Ti2Hf3S4Se6, Ga at the Ti position (Ga_Ti) (next to 1 S and 5 Se) in a sheet, substituted fraction x = 1/4 by DFT-r2SCAN → vacuum work function 6.3 eV